Calculated properties

gas-phase dissociative ionization e⁻ + SiCl(OMe) → SiCl + OCH3⁺ (rearranged) + 2 e⁻
functional: r2SCAN-D4//ωB97X-D3(BJ)
remark: not checked against measurements
thermochemical threshold at 0 K: 11.99 eV

the gas-phase dissociative electron attachment e⁻ + ReO3(OH) → ReO2(OH) + O⁻
functional: ωB97M-V//ωB97X-D3(BJ)
remark: not checked against measurements
thermochemical threshold at 0 K: 4.16 eV